Simulation summary

[HSE06 + SOC] Ca4AsNSe (I4mm), p-type conduction: Seebeck coefficient at 900 K (doping 1e+18 per cm³) = 631 μV/K, Seebeck coefficient at 900 K (doping 1e+19 per cm³) = 434 μV/K, Seebeck coefficient at 900 K (doping 1e+20 per cm³) = 247 μV/K, Seebeck coefficient at 900 K (doping 1e+21 per cm³) = 105 μV/K
[HSE06 + SOC] sanbornite (BaSi2O5), conduction electrons: Seebeck coefficient at 300 K (doping 1e+18 per cm³) = -397 μV/K, Seebeck coefficient at 300 K (doping 1e+19 per cm³) = -205 μV/K, Seebeck coefficient at 300 K (doping 1e+20 per cm³) = -64 μV/K
[r²SCAN+rVV10] Cs2AgInCl6 double perovskite (Fm-3m): mean on site force constant (Cs) = 24 N/m, mean on site force constant (Ag) = 45 N/m, mean on site force constant (In) = 160 N/m, mean on site force constant (Cl) = 55 N/m
[HSE06 + SOC] Cu2Ga2TeSe3 (C2), conduction electrons: highest power factor over relaxation time (300 K) = 1.3 ×10¹⁰ W/(m K² s), highest power factor over relaxation time (600 K) = 4.1 ×10¹⁰ W/(m K² s), highest power factor over relaxation time (900 K) = 12 ×10¹⁰ W/(m K² s)
[r²SCAN] Mg2Cd3TeS4 (I-4m2): powder d = 8.24 pm/V, largest d with pump and harmonic polarised alike = 11.3 pm/V, Miller ratio = 0.113 pm/V
[r²SCAN+rVV10] Sr2GaAlSe5 (Cmc21): highest phonon frequency = 356 cm-1, highest longitudinal phonon frequency at gamma = 355 cm-1, mean phonon frequency = 148 cm-1, Debye temperature of the mean phonon frequency = 284 K, widest phonon gap = 7 cm-1, zero point energy = 27.5 meV/atom
[r²SCAN] ScGe (I41/amd): electron phonon coupling lambda = 0.42, three lowest branches share of lambda = 21 %, superconducting temperature = 0.50 K, superconducting temperature anisotropic = 0.77 K, superconducting temperature by McMillan's formula = 0.58 K, superconducting temperature by Allen and Dynes formula = 0.59 K
[r²SCAN] BaSr2Ca2F10 (I4/mmm): mean on site force constant (Ba) = 144 N/m, mean on site force constant (Sr) = 142 N/m, mean on site force constant (Ca) = 108 N/m, mean on site force constant (F) = 75 N/m
[r²SCAN+rVV10] CsBaPS4 (Pnma): calculated band gap = 2.66 eV
[HSE] ErBi2O4Br (P4/mmm), electrons: Seebeck coefficient at 300 K (doping 1e+18 per cm³) = -328 μV/K, Seebeck coefficient at 300 K (doping 1e+19 per cm³) = -147 μV/K, Seebeck coefficient at 300 K (doping 1e+20 per cm³) = -40 μV/K
[HSE06 + SOC] Sr2AuAs (Fm-3m): undoped Seebeck coefficient with scattering by density of states (600 K) = 126 μV/K, undoped Seebeck coefficient with scattering by density of states (900 K) = 87 μV/K
[r²SCAN] LiMgAlF6 (P321), at 300 K: frequency below which heat is carried in 100 nm grains (50%) = 89 cm-1, frequency below which heat is carried in 100 nm grains (90%) = 231 cm-1